Task: estimate the r²SCAN result for As substituting for N in La3AlN in R-3m (1 in 7).
Answer: a-axis length 7.328 Å, cell length c 8.969 Å, average distance from the dopant site to its 6 nearest neighbors 2.829 Å and ΔV/V (per-atom volumes) 4.832 %

Task: estimate the GGA-PBEsol result for the neutral point defect Al_Ga (site 4 of 5) in Al2Ga5P4Sb3 in Cm (42-atom cell, from the pure elements).
Answer: formation energy E_f -0.02 eV

Q: What does GGA-PBEsol give for the (100) facet of SnO2 (tin(IV) oxide) in Pnma (9.2 Å film)?
A: The EA is 6.55 eV.
Measurements on SnO2 (P42/mnm) find an electron affinity of 4.8 eV.

Task: estimate the r²SCAN result for the KRbBrI (110) surface in P4/mmm (10.4 Å film).
Answer: mean nearest-neighbour (NN) spacing 3.463 Å, film thickness t from the outermost nuclear positions 7.147 Å and shortest interatomic contact 3.407 Å

Task: estimate the r2SCAN+D3(BJ) result for InSb3S2Te4 in P1.
Answer: ΔE_f -0.23 eV per atom

Task: estimate the TM result for the Ru3W (100) surface in I4/mmm (5.7 Å film) (remark: doubtful: it includes the strain energy of another functional's geometry).
Answer: surface energy σ 3.79 J m-2

Task: estimate the HSE result for the AuScBaSe3 (010) surface in P21/m (10.2 Å film).
Answer: surface energy σ 0.43 J m-2

Task: estimate the GGA-PBEsol result for the point defect Ni_In (6-fold site) in In3Pd2 in P-3m1 (1 in 18) (remark: doubtful).
Answer: substitutional energy 1.59 eV

Task: estimate the r2SCAN+rVV10 result for CoIrLaO6 in P312.
Answer: spin polarization near E_F -17.55 % and largest on-site spin moment 1.140 μ_B

Q: What does r²SCAN give for a neutral Fe-on-Cu antisite in quadruple perovskite SrFe4Cu3O12 in Im-3 (40-atom cell, from the pure elements) (remark: doubtful)?
A: The formation energy E_f is -1.74 eV.

Q: What does PBEsol+SOC give for the point defect Co_Ta in orthorhombic lanthanum orthotantalate (1 in 4)?
A: The total magnetization of the cell is 1.996 μ_B, the largest on-site spin moment is 1.195 μ_B and the magnitude of the largest atomic orbital magnetic moment is 0.042 μ_B.

Task: estimate the r²SCAN result for Cd substituting for Zn in TiZnIn2 in P4/mmm (1 in 8).
Answer: N(E) within ~0.4 eV of E_F 0.373 states/eV per atom

Q: What does r²SCAN give for the Zn4Pt5Mg (110) surface in P4/mmm (8.1 Å film)?
A: The workfunction is 4.57 eV.

Task: estimate the GGA-PBEsol result for SnFrTe3 in P-1 (remark: doubtful: it relaxed to a cell whose proportions differ from the given one's by over 8%).
Answer: S-wave velocity of the polycrystalline material 0.902 km/s and Debye temperature Θ_D from the average sound velocity 86.50 K

Q: What does LDA give for Pb4S3Se in P21/m (remark: doubtful: the gap is so narrow that the bands may be inverted)?
A: The electron band mass is 0.12 m_e.

Task: estimate the HSE result for the neutral point defect Sb_Ge (site 2 of 2) in La8Ge5Sb in I-4 (28-atom cell, from the pure elements) (remark: doubtful: it includes the strain energy of another functional's geometry).
Answer: formation energy E_f -0.81 eV